Compound; Case; Theory; Remark; Result
H loss from SiH3Cl* to give SiH2Cl* and H* on the Si-terminated (10-12) facet of TaSi2 already carrying 15.7 F adatoms per nm²; simulation cell of 1.53 nm² in the surface plane; rev-vdW-DF2; "this method missed its lab check on clean surfaces' barriers; the layer has a lower arrangement that the search missed; the surface itself rearranges; counts from the reactant's rearranged layer; the top may be too high, as its layer is in a higher form than the reactant's; the search may have missed a lower arrangement of the layer; may include a further rebuilding of the surface; the saddle is mainly another motion than the bond's breaking"; apparent activation barrier, referenced to the gas-phase reactant 0.81 eV
reaction Cu(hfac)(cod)* → Cu(CF3C(O)CC(CF3)O)(cod)* + H* on Al-terminated θ-CuAl2(001) precovered with 1.6 hfac per nm²; 1.83 nm² cell, cod: 1,5-cyclooctadiene, hfac: hexafluoroacetylacetonate; optB88-vdW//rev-vdW-DF2; "the same calculation in rev-vdW-DF2 missed its lab check on clean surfaces' barriers; the surface itself rearranges; the layer rearranges into a higher form than its reference, and a lower one may exist"; apparent activation barrier, referenced to the gas-phase reactant -0.80 eV
bond-breaking step H2O* → OH* + hydrogen adatom on iridium (111) with a preadsorbed PF3 density of 2.9 nm⁻²; simulation cell of 1.03 nm² in the surface plane; rev-vdW-DF2; "this method missed its lab check on clean surfaces' barriers; any barrier to entering the layer is left out"; apparent activation barrier, referenced to the gas-phase reactant 0.28 eV
the reaction chd* → cyclo[CH2CHCHCHCHCH]* + H* on Mo(110) precovered with 2.9 (CH3)3CN per nm²; 1.75 nm² cell, chd: 1,3-cyclohexadiene; r²SCAN+rVV10//rev-vdW-DF2; "the same calculation in rev-vdW-DF2 missed its lab check on clean surfaces' barriers; any barrier to entering the layer is left out"; apparent activation barrier, referenced to the gas-phase reactant -1.45 eV
Si3H8* → SiH3SiH2SiH2* + H* step on Ni/Si-terminated NiSi(111) carrying 1.9 preadsorbed N,N'-dimethylacetamidinate (Me-amd) ligands per nm²; 1.54 nm² cell, Me-amd: N,N'-dimethylacetamidinate; RPBE//rev-vdW-DF2; "the layer rearranges into a higher form than its reference, and a lower one may exist; the search may have missed a lower arrangement of the layer; the saddle is mainly another motion than the bond's breaking; a reactant or product has no intact minimum"; apparent activation barrier, referenced to the gas-phase reactant 0.62 eV
reaction SiH4* → SiH3* + H* on Si-terminated C54-TiSi2(111) precovered with 3.9 (Cp) per nm²; simulation cell of 1.82 nm² in the surface plane; RPBE//rev-vdW-DF2; "the layer has a lower arrangement that the search missed; the saddle has no imaginary mode on a rigid slab; the barrier may be too low, as DFT didn't follow the whole path"; apparent activation barrier, referenced to the gas-phase reactant 1.75 eV
bond-breaking step CH3CH(CH3)OH* → CH3CH(CH3)O* + hydrogen adatom on ruthenium (0001) with a preadsorbed CH2CHCH2 density of 2.9 nm⁻²; simulation cell of 1.02 nm² in the surface plane; rev-vdW-DF2; "this method missed its lab check on clean surfaces' barriers; any barrier to entering the layer is left out"; apparent activation barrier, referenced to the gas-phase reactant -0.22 eV
decomposition of adsorbed WOF4 to adsorbed WOF3 and adsorbed F on silicon-terminated tetragonal WSi2(112) with 14.5 preadsorbed fluorine atoms per square nanometer; simulation cell of 1.24 nm² in the surface plane; r²SCAN+rVV10//rev-vdW-DF2; "the same calculation in rev-vdW-DF2 missed its lab check on clean surfaces' barriers; the layer has a lower arrangement that the search missed; the surface itself rearranges; the layer rearranges into a higher form than its reference, and a lower one may exist; may include a further rebuilding of the surface"; apparent activation barrier, referenced to the gas-phase reactant 1.33 eV
reaction Rh(C2H4)2(acac)* → Rh(C2H4)2* + acac* on Rh(111) precovered with 23.5 B per nm²; 1.57 nm² cell, acac: acetylacetonate; RPBE//rev-vdW-DF2; "the layer has a lower arrangement that the search missed; the surface itself rearranges; the search may have missed a lower arrangement of the layer; DFT didn't follow the whole path"; "apparent activation barrier, referenced to the gas-phase reactant 0.29 eV; ETS(covered) − ETS(clean), both relative to the gas phase -0.56 eV"
surface reaction Nb(CH3)3Cl2(ad) → Nb(CH3)2Cl2(ad) + CH3(ad) on Si-terminated NbSi2(10-12) after deposition of 13.7 Si atoms/nm²; simulation cell of 1.53 nm² in the surface plane; RPBE//rev-vdW-DF2; "the layer has a lower arrangement that the search missed; the barrier may be too high, as the path starts above the reactants' lowest state"; "apparent activation barrier, referenced to the gas-phase reactant 1.38 eV; ETS(covered) − ETS(clean), both relative to the gas phase 0.82 eV"
RhCl3* dissociation to RhCl2* and Cl* on the Al/Rh-terminated RhAl(110) surface at a preadsorbed CH3 coverage of 7.9 nm⁻²; simulation cell of 1.01 nm² in the surface plane; RPBE//rev-vdW-DF2; any barrier to entering the layer is left out; apparent activation barrier, referenced to the gas-phase reactant 0.95 eV
MoO2Cl–Cl bond-breaking step MoO2Cl2* → MoO2Cl* + Cl* on Si-terminated t-MoSi2(112) with 4.0 N(CH3)2 nm⁻² preadsorbed; simulation cell of 1.24 nm² in the surface plane; r²SCAN+rVV10//rev-vdW-DF2; "the same calculation in rev-vdW-DF2 missed its lab check on clean surfaces' barriers; the saddle has no imaginary mode on a rigid slab; the surface itself rearranges; any barrier to entering the layer is left out"; apparent activation barrier, referenced to the gas-phase reactant -3.01 eV
reaction HN(CH3)2* → N(CH3)2* + H* on Al-terminated γ-TiAl(110) precovered with 8.8 C per nm²; simulation cell of 1.37 nm² in the surface plane; rev-vdW-DF2; "this method missed its lab check on clean surfaces' barriers; the layer has a lower arrangement that the search missed; the surface itself rearranges; counts from the reactant's rearranged layer; may include a further rebuilding of the surface; the layer is metastable; any barrier to entering the layer is left out"; apparent activation barrier, referenced to the gas-phase reactant -1.24 eV
reaction ScCp2Cl* → ScCp2* + Cl* on Al/Sc-terminated Al3Sc(111) precovered with 10.3 Sc per nm²; simulation cell of 2.03 nm² in the surface plane; r²SCAN+rVV10//rev-vdW-DF2; "the same calculation in rev-vdW-DF2 missed its lab check on clean surfaces' barriers; may include the slab's own magnetism; the program warned about an electronic state"; apparent activation barrier, referenced to the gas-phase reactant -3.29 eV
reaction NiCp(NO)* → Ni(NO)* + (Cp)* on Ni-terminated δ-Ni2Si(100) (axes b < a < c) precovered with 2.9 N(CH3)2 per nm²; simulation cell of 1.05 nm² in the surface plane; rev-vdW-DF2; "this method missed its lab check on clean surfaces' barriers; the barrier may be too high, as the path starts above the reactants' lowest state; the layer rearranges into a higher form than its reference, and a lower one may exist; a lower path, on which other bonds change too, may exist"; "apparent activation barrier, referenced to the gas-phase reactant -0.79 eV; ETS(covered) − ETS(clean), both relative to the gas phase 1.06 eV"
reaction HF* → F* + H* on Al/Ir-terminated IrAl(110) precovered with 11.7 F per nm²; simulation cell of 1.02 nm² in the surface plane; r²SCAN+rVV10//rev-vdW-DF2; "the same calculation in rev-vdW-DF2 missed its lab check on clean surfaces' barriers; the layer has a lower arrangement that the search missed; the surface itself rearranges; counts from the reactant's rearranged layer; the top may be too high, as its layer is in a higher form than the reactant's; may include a further rebuilding of the surface; any barrier to entering the layer is left out"; apparent activation barrier, referenced to the gas-phase reactant -0.27 eV
decomposition of adsorbed RuF5 to adsorbed RuF4 and adsorbed F on aluminum-terminated RuAl(100) with 14.9 preadsorbed aluminum atoms per square nanometer; simulation cell of 1.07 nm² in the surface plane; RPBE//rev-vdW-DF2; "the surface itself rearranges; the layer is metastable; further bonds break past the saddle; the top lies below the separated reactants or products"; "apparent activation barrier, referenced to the gas-phase reactant -6.16 eV; ETS(covered) − ETS(clean), both relative to the gas phase 1.05 eV"
SiH3N(CH3)2* scission to SiH2N(CH3)2* + H* on Si-terminated PtSi (011) (axis convention b < a < c) precovered by 17.7 Pt nm⁻²; simulation cell of 1.58 nm² in the surface plane; r²SCAN+rVV10//rev-vdW-DF2; "the same calculation in rev-vdW-DF2 missed its lab check on clean surfaces' barriers; the saddle has no imaginary mode on a rigid slab"; apparent activation barrier, referenced to the gas-phase reactant -1.47 eV
Cl loss from SiCl3OH* to give SiCl2OH* and Cl* on the Si-terminated (110) facet of Mo3Si already carrying 11.8 O adatoms per nm²; simulation cell of 1.35 nm² in the surface plane; RPBE//rev-vdW-DF2; "the layer has a lower arrangement that the search missed; the surface itself rearranges"; apparent activation barrier, referenced to the gas-phase reactant 1.52 eV
reaction ScCp3* → Sc(cyclo[CCHCHCHCH])Cp2* + H* on Sc/Si-terminated ScSi(010) (axes c < a < b); -; r²SCAN+rVV10//rev-vdW-DF2; the same calculation in rev-vdW-DF2 missed its lab check; apparent activation barrier, referenced to the gas-phase reactant -1.52 eV